{"formula": "Mg2PdAu8", "sg": "C2/m", "xc": "r2SCAN", "computed band gap [eV]": 0.00}
{"formula": "BaFe2(SeO3)4", "sg": "P2/c", "xc": "HSE06", "sizes of the largest moments within atomic spheres (Fe) [μB]": 4.07}